compound  space group  case  method  calculated smallest direct gap [eV]
Mg3In2O6  R3m  -  GW (G0W0 from HSE06)  3.707
Ba4SbCl5  Immm  -  r2SCANh  2.052
Cs2CaCd2S4  C2/m  uniaxial strain ε = +2.4% along [100]  hybrid DFT (HSE06)  3.005
MgCdZnSe3  Cm  -  HSEsol  2.235